Computed values

We ran HSE06 ΔSCF on r²SCAN+rVV10 geometries on a surface Zr atom (bonded to 6 O, and to N of the adsorbate; 0.8 Å below the adsorbate-free surface's top heavy atom; one of 2 alike) beside intact adsorbed Hf(NEtMe)4 on bare monoclinic ZrO2(-111) (coverage 0.75 per nm²) (remark: its lab check passed, but had no case like this; its calibration, in a metal, may not carry over; less sure for a transition metal in a compound) and found that its Zr 3d5/2 core ionization energy (relative to the vacuum level of the surface with no adsorbate, calibrated using one experimental peak) is 186.46 eV. When a Zr atom (bonded to 4 F, and to 3 O of the surface) of intact adsorbed ZrF4 on hydroxyl-terminated α-Al2O3(0001) at a bridging OH coverage of 15.3 nm⁻² (coverage 0.73 per nm²) is calculated with HSE06 ΔSCF on r²SCAN+rVV10 geometries (remark: its lab check passed, but had no case like this; its calibration, in a metal, may not carry over; less sure for a transition metal in a compound), the Zr 3d5/2 core ionization energy (relative to the vacuum level of the surface with no adsorbate, calibrated using one experimental peak) is 186.55 eV. When a Zr atom (in Cl3H2HfO3Zr; bonded to 3 O, and to 2 O of the surface) of the adsorbed product of the step Zr-O-H* + HfCl4 → Zr-O-HfCl3* + HCl (earlier: ZrCl4 binds at O-H and loses Cl as HCl, then H2O replaces the grafted group's Cl with OH, releasing HCl (three times)) on OH-terminated α-cristobalite SiO2(101) bearing 4.9 single Si–OH groups per square nanometer (coverage 0.61 per nm²) is calculated with HSE06 ΔSCF on r²SCAN+rVV10 geometries (remark: its lab check passed, but had no case like this; its calibration, in a metal, may not carry over; the product may have lower forms; less sure for a transition metal in a compound), the Zr 3d5/2 core ionization energy (relative to the vacuum level of the surface with no adsorbate, calibrated using one experimental peak) is 188.55 eV. We ran PBEsol ΔSCF on r²SCAN+rVV10 geometries on a Zr atom (bonded to 3 N and 5 C, and to O of the surface) of intact adsorbed ZrCp(NMe2)3 on Ru(0001) with one hcp-bound O atom per four top-layer Ru atoms (2×2 periodicity) (coverage 0.99 per nm²) (remark: its lab check passed, but had no case like this; its calibration, in a metal, may not carry over; less sure for a transition metal in a compound) and found that its Fermi-referenced Zr 3d5/2 XPS binding energy calibrated to a single measured peak is 180.33 eV.